Computed values

aqueous cleavage of the Si-N bond of Si(SiH3)(NH2)2-NHSiH3 (a cluster model of silicon-rich nitride) by HF, with 3 extra explicit water molecules and 1 M etchant, via an associative route by r²SCAN-D4/SMD//B3LYP-D4 (remark: this method missed its lab check; in ωB97M-V/SMD it lies below a neighboring minimum, so is no barrier from that side) → Gibbs energy of the first transition state relative to the separated reactants (Si-F forms, 25 °C) 5.3 kJ/mol, Gibbs energy of the second transition state relative to the separated reactants (2 H transfers, 25 °C) -18.1 kJ/mol, Gibbs energy of the fourth transition state relative to the separated reactants (H transfer, 25 °C) -32.9 kJ/mol, Gibbs energy of the sixth transition state relative to the separated reactants (Si-N breaks, 25 °C) -20.3 kJ/mol
breaking of the Si-O bond in a cluster model of SiO₂, Si(OH)F₂-OSiH₃, on reaction with F⁻ in the aqueous phase, with 6 extra explicit water molecules and 1 M etchant, via an associative route by PBE0-D3(BJ)/SMD//B3LYP-D4 (remark: this method missed its lab check; in ωB97M-V/SMD it lies below a neighboring minimum, so is no barrier from that side) → Gibbs energy of the first transition state relative to the separated reactants (Si-F forms, 25 °C) 12.7 kJ/mol, Gibbs energy of the third transition state relative to the separated reactants (H transfer, 25 °C) 28.6 kJ/mol, Gibbs energy of the fourth transition state relative to the separated reactants (H transfer, 25 °C) 30.4 kJ/mol
cleavage of the silicon–bromine bond by aqueous F⁻ on a halogen-etched silicon surface modeled as a SiH(SiH₃)₂–Br cluster, with 3 extra explicit water molecules and 1 M etchant, via an associative route by ωB97M-V/SMD//B3LYP-D4 (remark: this method missed its lab check; no saddle was found, so a constrained structure stands in for it) → Gibbs energy of the first transition state relative to the separated reactants (Si-F forms, 25 °C) 32.4 kJ/mol, Gibbs energy of the second transition state relative to the separated reactants (Si-Br breaks, 25 °C) -13.4 kJ/mol
aqueous cleavage of the Si-Si bond of Si(OSiH3)3-SiH3 (a cluster model of silicon under its native oxide) by F⁻, with 3 extra explicit water molecules and 1 M etchant, via an associative route by r²SCAN-D4/SMD//B3LYP-D4 (remark: this method missed its lab check; in ωB97M-V/SMD it lies below a neighboring minimum, so is no barrier from that side) → Gibbs energy of the first transition state relative to the separated reactants (Si-F forms, 25 °C) 37.0 kJ/mol
aqueous cleavage of the Si-O bond of Si(OH)3-OGe(OH)3 (a cluster model of SiGe's oxide) by water (helped by H3PO4), with 3 extra explicit water molecules and 1 M etchant, via an associative route by ωB97M-V/SMD//B3LYP-D4 (remark: this method missed its lab check; in ωB97M-V/SMD it lies below a neighboring minimum, so is no barrier from that side) → Gibbs energy of the first transition state relative to the separated reactants (Si-O forms, 25 °C) 58.6 kJ/mol
Ge–O bond cleavage in GeF₃-OGe(OH)₃ (a cluster model of GeO₂) by HF in aqueous solution, with 3 extra explicit water molecules and 1 M etchant, via an associative route by ωB97M-V/C-PCM//B3LYP-D4 (remark: this method missed its lab check; no saddle was found, so a constrained structure stands in for it; in ωB97M-V/SMD it lies below a neighboring minimum, so is no barrier from that side) → Gibbs energy of the first transition state relative to the separated reactants (Ge-F forms and H transfer, 25 °C) 19.2 kJ/mol
the aqueous oxidation of the In-As bond of In(OH)2(H2O)-AsH2 (a cluster model of InAs) by H2O2, 3 further explicit waters, etchant at 1 mol/L, multistep oxidation by ωB97M-V/SMD//B3LYP-D4 (remark: this method missed its lab check; probably too high, as this functional overestimates saddles with a long O-O bond; includes the metal's uptake of water; the metal may hold too few waters) → Gibbs energy of the first transition state relative to the separated reactants (As-O forms, O-O breaks and 2 H transfers, 25 °C) 116.9 kJ/mol
the aqueous cleavage of the Si-C bond of Si(CH2SiH3)2F-CH2SiH3 (a cluster model of SiC or SiCO) by HF, 3 further explicit waters, etchant at 1 mol/L, associative path by r²SCAN-D4/SMD//B3LYP-D4 (remark: this method missed its lab check; in ωB97M-V/SMD it lies below a neighboring minimum, so is no barrier from that side) → Gibbs energy of the first transition state relative to the separated reactants (Si-F forms and 2 H transfers, 25 °C) 52.3 kJ/mol
wet-etch step in which aqueous HF₂⁻ breaks the Ge-Sn bond of the GeSn cluster model GeH₂(OH)-SnH₃, adduct-free direct pathway, 1 M etchant, 3 added explicit waters by ωB97M-V/SMD//B3LYP-D4 (remark: this method missed its lab check; no saddle was found, so a constrained structure stands in for it) → Gibbs energy of the first transition state relative to the separated reactants (Ge-F forms and Ge-Sn breaks, 25 °C) 99.5 kJ/mol
oxidation of the Ge–Si bond in the SiGe cluster model Ge(SiH₃)F₂-SiH₃ by HO₂⁻ in water, stepwise oxidation mechanism, 3 additional explicit waters, etchant concentration 1 mol/L by r²SCAN-D4/SMD//B3LYP-D4 (remark: this method missed its lab check; no saddle was found, so a constrained structure stands in for it) → Gibbs energy of the first transition state relative to the separated reactants (Ge-O forms, 25 °C) 19.3 kJ/mol
aqueous cleavage of the Si-O bond of Si(CH3)3-OSi(OH)3 (a cluster model of a silylated oxide or low-k film) by H2O2 (keeping its O-O bond), with 3 extra explicit water molecules and 1 M etchant, via an associative route by r²SCAN-D4/SMD//B3LYP-D4 (remark: this method missed its lab check; in ωB97M-V/SMD it lies below a neighboring minimum, so is no barrier from that side) → Gibbs energy of the first transition state relative to the separated reactants (Si-O forms and 2 H transfers, 25 °C) 120.7 kJ/mol, Gibbs energy of the second transition state relative to the separated reactants (Si-O breaks and 2 H transfers, 25 °C) 122.0 kJ/mol
wet-etch step in which H₃PO₄ and H₃O⁺ in water jointly break the Si-O bond of the SiO₂ cluster model SiF₃-OSi(OH)₃, associative mechanism, 3 additional explicit waters, preformed etchant complex at 1 mol/L by r²SCAN-D4/SMD//B3LYP-D4 (remark: this method missed its lab check; in ωB97M-V/SMD it lies below a neighboring minimum, so is no barrier from that side) → Gibbs energy of the first transition state relative to the separated reactants (Si-O forms and H transfer, 25 °C) 17.0 kJ/mol, Gibbs energy of the second transition state relative to the separated reactants (Si-O forms, 25 °C) 33.6 kJ/mol
aqueous oxidation of the Si-H bond of Si(OH)-H on an edge of a ten-atom cage cut from silicon and capped with H, as on a (100) face (a cluster model of silicon) by H2O2, stepwise oxidation mechanism, 3 additional explicit waters, etchant concentration 1 mol/L by r²SCAN-D4/SMD//B3LYP-D4 (remark: this method missed its lab check; in ωB97M-V/SMD it lies below a neighboring minimum, so is no barrier from that side) → Gibbs energy of the first transition state relative to the separated reactants (Si-O forms and H transfer, 25 °C) 56.4 kJ/mol
aqueous cleavage of the Si-Si bond of SiH2(OH)-SiH2CH3 (a cluster model of carbon-doped silicon) by F⁻, with 3 extra explicit water molecules and 1 M etchant, via an associative route by ωB97M-V/C-PCM//B3LYP-D4 (remark: this method missed its lab check; no saddle was found, so a constrained structure stands in for it) → Gibbs energy of the first transition state relative to the separated reactants (Si-F forms, 25 °C) 46.0 kJ/mol
aqueous oxidation of the Si-H bond of Si(OSiH3)3-H (a cluster model of silicon's native oxide) by H2O2 with HCl, 3 more explicit waters, c(etchant) = 1 mol/L, etchant preassembled, oxidation in multiple steps by ωB97M-V/SMD//B3LYP-D4 (remark: this method missed its lab check; in ωB97M-V/SMD it lies below a neighboring minimum, so is no barrier from that side) → Gibbs energy of the first transition state relative to the separated reactants (Si-O forms and H transfer, 25 °C) 86.1 kJ/mol
oxidation of the Ge–Si bond in the SiGe cluster model GeF₃-SiH₃ by HO₂⁻ in water, stepwise oxidation mechanism, 3 additional explicit waters, etchant concentration 1 mol/L by r²SCAN-D4/SMD//B3LYP-D4 (remark: this method missed its lab check; no saddle was found, so a constrained structure stands in for it; in ωB97M-V/SMD it lies below a neighboring minimum, so is no barrier from that side) → Gibbs energy of the first transition state relative to the separated reactants (Si-O forms and Ge-Si breaks, 25 °C) 7.1 kJ/mol